Compound	Space group	Case	lab value	Theory	Result
anatase TiO2	I41/amd	-	electronic permittivity 6.25 (anatase, at 600 nm), refractive index 2.55 (anatase, visible), size of the birefringence 0.073 (anatase, at 589 nm, uniaxial negative)	DFT (PBE)	lowest zone-centre optic mode frequency (negative when imaginary) 119.1 cm⁻¹; relative permittivity ε_r (electronic contribution, averaged over directions) 6.715; orientationally averaged refractive index in the long-wavelength limit 2.591; birefringence (n_e − n_o) -0.107
EuGd2O3	Imm2	+4.5% strain along [100], no Poisson relaxation	-	r2SCAN meta-GGA	net spin moment 0.00 μB/atom
Hg2CdTe3	Imm2	ε_biax = +2.4% in the (001) plane	-	MACE-MPA-0 (machine-learned potential)	V/N 37.4 Å3/atom
ZnMg2Cl6	-	nanosheet	-	DFT (PBEsol)	conduction band minimum below the vacuum level 3.29 eV